DFT results

HSE06 hybrid DFT run on 4H-ZnS [P63mc], +0.8% uniaxial strain along [0001] finished: computed band gap = 3.39 eV [measured: unstrained ZnS (4H, P63mc): band gap 3.85 eV]
AM05 run on CaHf2Ir2 [Fmmm] finished: computed band gap = 0.00 eV
DFT (PBEsol) run on BaCo2Ge2 [I4/mmm], cell parameters taken from CaCo2Ge2 (remark: without LO-TO splitting) finished: highest zone-center phonon frequency = 342 cm⁻¹
LAK run on BaMg2Zn2 [C2/m] (remark: doubtful: it includes the strain energy of another functional's geometry) finished: formation energy = -0.09 eV per atom
B3LYP run on CuAuI2 [P-4m2] (remark: doubtful: it includes the strain energy of another functional's geometry) finished: energy of mixing from CuI and AuI in the F-43m structure = 6.555 meV/atom
LC-ωPBE+SOC run on Cs2CdSeS [Ima2] finished: computed band gap = 7.75 eV
MACE-MPA-0+D3(BJ) (machine-learned potential) run on In2Al5As6Sb [R3m] finished: elastic constant C44 = 22.35 GPa, Poisson's ratio (Hill average) = 0.338, Vickers hardness (empirical estimate) = 3.969 GPa, longitudinal speed of sound in a polycrystal = 4.904 km/s, transverse speed of sound in a polycrystal = 2.426 km/s, elastic Debye temperature = 277.8 K
HISS run on ZrInAl2 [I-4m2] (remark: without LO-TO splitting) finished: highest zone-center phonon frequency = 322 cm⁻¹
r2SCAN meta-GGA run on YInCu [I4mm] finished: resistivity from phonons at 300 K (in the basal plane) = 22.13 μΩ cm, resistivity from phonons at 300 K (along c) = 31.86 μΩ cm, electron-phonon coupling constant λ = 0.530, electrons' mean free path at 300 K = 5.751 nm
DFT-LDA run on CaPbTe2 [P4/mmm] finished: hole mass (harmonic mean over directions) = 0.106 m_e, shear modulus (Hill average) = 26.30 GPa, Young's modulus (Hill average) = 66.90 GPa, elastic constant C11 = 84.16 GPa, elastic constant C12 = 51.21 GPa
SG4 run on BeZnCd4S6 [Cm] finished: mean electronic relative permittivity = 6.039, long-wavelength refractive index (mean over directions) = 2.458
PET-OMAD-S+D3(BJ) (machine-learned potential) run on K4ZnSb2 [R-3m], -2% (10-10) biaxial strain finished: energy relative to the unstrained cell = 3.252 meV/atom, mean in-plane stress, positive in tension = -0.705 GPa